DFT results

| Compound | Space group | Functional | Result |
|---|---|---|---|
| La$_6$RhAu$_2$C | P2$_1$/c, no. 14 | r2SCAN | ρλ along the worst axis 33.7 ×10⁻¹⁶ Ω m² |
| LuY3S4 | C2/m | r2SCAN | ρλ along the worst axis 12.9 ×10⁻¹⁶ Ω m² |
| Ba$_5$Mg$_3$ | P4/mmm, no. 123 | r2SCAN | ρλ along the worst axis 115 ×10⁻¹⁶ Ω m²; degree of spin polarization of the current -5 % |
| Nb$_2$PtN | Cmcm, no. 63 | r2SCAN | ρλ along the worst axis 65.4 ×10⁻¹⁶ Ω m² |
| YSc2Te4 | C2/m | r2SCAN+rVV10 | ρλ along the worst axis 93.3 ×10⁻¹⁶ Ω m² |
| Ni$_2$RuSe$_4$ | P-1, no. 2 | r2SCAN | ρλ along the worst axis 29.1 ×10⁻¹⁶ Ω m² |
| Y5Ru2Sn | I4/mcm | r2SCAN | ρλ along the worst axis 29.0 ×10⁻¹⁶ Ω m²; degree of spin polarization of the current -6 % |
| FeRh4Ir4 | I4/mmm | r2SCAN | ρλ along the worst axis 8.61 ×10⁻¹⁶ Ω m²; degree of spin polarization of the current -6 % |